Simulation summary

Calculations on In2Al4P3Sb3 in P3m1 (-1% biaxial strain parallel to (0001)) with SG4 yield an energy relative to the unstrained cell of 1.911 meV/atom and a mean in-plane stress, positive in tension of -1.165 GPa.
Calculations on KNaCdSnS4 in I-4 with r²SCAN yield a hole mass (harmonic mean over directions) of 0.963 m_e.
With PBE0, we obtain for Mg2BeCd2HgSe6 in Pm a calculated smallest direct gap of 2.747 eV.
Calculations on WNiP in P-62m (-3.6% strain along the [0001] axis, no transverse cell relaxation) with PBEsol+DMFT yield a largest lasting moment of a d shell in the paramagnet of 0.036 μB, a largest instantaneous moment of a d shell of 0.983 μB and a mass enhancement of the quasiparticles of 1.076.
Calculations on VAu in Pm-3m with TM (remark: doubtful) yield a density of states within about 0.2 eV of the Fermi level of 0.910 states/eV per atom.
With r²SCAN+D3(BJ), we obtain for As2S3 in P-1 (uniaxially strained by +1% along [010]) a calculated smallest direct gap of 2.337 eV. Experiment gives unstrained As2S3 (phase not stated) a smallest direct gap of 2.9 eV (single crystal, optical absorption and reflectivity).
With PBEsol, we obtain for Co3Ag2Cu2 in Cm a formation energy of 0.29 eV per atom.
Calculations on Pb7STe6 in C2/m (+0.5% biaxial strain in the (001) plane) with PBEsol yield an energy relative to the unstrained cell of 0.411 meV/atom and a mean in-plane stress, positive in tension of 0.426 GPa.
Calculations on ZnInAsSe in R3m (+4.5% biaxial strain in the (0001) plane) with AK13 yield a median energy of the optical transitions of 4.367 eV.
With rVV10, we obtain for C20H16Cl4Cu4N4 in P-1 a formation energy of -0.17 eV per atom.
Calculations on Mo2Al3 in I4/mmm (+1.2% biaxial strain in the (001) plane) with OFR2 yield a volume of 15.3 Å³ per atom.
With PBEsol+SOC, we obtain for EuI2 in Pnma a magnetic moment of 2.32 μB per atom.